Calculated properties

## C20H20F6O4PS12 in P-1, neutral hydrogen vacancy, under H-rich conditions, 2i site with fractional coordinates 0.22, 0.32, 0.12
r2SCAN+rVV10 results
formation energy before relaxation: 2.42 eV

## hexagonal Mn3Ge, dilute-limit Sc incorporation
r²SCAN results
remark: it replaces Mn; with a chemical potential of -0.05 eV for the replaced atom
impurity solution energy relative to its pure element: -0.16 eV